Calculated properties

crystal & space group & theory & compression modulus [GPa] \\
\hline
rhombohedral InCdPSe & R3m, No. 160 & r²SCAN+rVV10 & 62 \\
ZnSc2Se4 & Fd-3m & DFT (r2SCAN) & 69 \\
Ge2Te3 & Cc & r²SCAN+rVV10 & 17 \\
PaZrTc2 & Fm-3m & DFT (r2SCAN) & 170 \\